crystal & space group & functional & remark & ΔH$_{mix}$ relative to Ga$_6$P$_2$As$_3$Sb (Cm) and Al$_6$P$_2$As$_3$Sb (Cm) [meV per atom] \\
\hline
monoclinic Al$_3$Ga$_3$P$_2$As$_3$Sb & Cm & LDA & doubtful: it includes the strain energy of another functional's geometry & -0.181 \\